[DFT (r2SCAN)] SrGeN2 (I-42d, no. 122) (remark: signs depend on the cell's orientation): piezoelectric modulus d14 = 6.1 pC/N, piezoelectric modulus d36 = 51.3 pC/N
[DFT (r2SCAN)] Sm3MnGaS7 (P63), at 600 K: κph ∥ a = 0.87 W/(m K), b-axis lattice thermal conductivity = 0.87 W/(m K), c-axis phonon thermal conductivity kph = 1.3 W/(m K)
[DFT (r2SCAN)] BeGeAsP (I212121): powder SHG coefficient = 33.8 pm/V, maximum SHG coefficient d for parallel pump and harmonic polarizations = 46.1 pm/V, Miller's delta = 0.042 pm/V
[DFT (r2SCAN)] BaNiC2 (Amm2, no. 38): αe = 0.879, electron polaron binding energy Ep = 22 meV, e⁻ polaron eff. mass = 1.3 m0, hole Fröhlich coupling constant = 1.21, binding energy E_pol of a hole polaron = 30 meV, polaron-renormalized hole effective mass = 2.2 m0
[DFT (r2SCAN)] PtS (P4_2/m, no. 84), at 300 K: κph ∥ a = 33 W/(m K), b-axis lattice thermal conductivity = 33 W/(m K), c-axis phonon thermal conductivity kph = 31 W/(m K)
[DFT (r2SCAN)] La2MoO6 (I4_1/acd, no. 142): ε∞ = 4.21, ionic dielectric constant ε_ion = 10.7, index of refraction = 2.05, Δn = 0.019, reflectance in the transparent region below the gap = 0.119, high-frequency polarizability α∞ = 16.7 Å³ per formula unit
[r²SCAN+rVV10] CaPO3F·2H2O (P-1, no. 2): avg. on-site spring constant k of Ca = 143 N/m, avg. on-site spring constant k of H = 262 N/m, avg. on-site spring constant k of P = 1065 N/m, avg. on-site spring constant k of O = 437 N/m, avg. on-site spring constant k of F = 200 N/m
[HSE06 + SOC] tetragonal LaOCl (P4/nmm, no. 129), valence-band holes: S at carrier concentration 1e+18 cm⁻³ and T = 300 K = 664 μV/K, S at carrier concentration 1e+19 cm⁻³ and T = 300 K = 469 μV/K, S at carrier concentration 1e+20 cm⁻³ and T = 300 K = 291 μV/K, S at carrier concentration 1e+21 cm⁻³ and T = 300 K = 146 μV/K